Simulation summary

Formula & Symmetry & Method & Calculated band gap [eV] \\
\hline
CoRh$_{4}$Al$_{5}$ & P4/m & HSE12s+SOC & 0.00 \\
CdSnCl$_{6}$ & R$\bar{3}$ & B1WC & 3.29 \\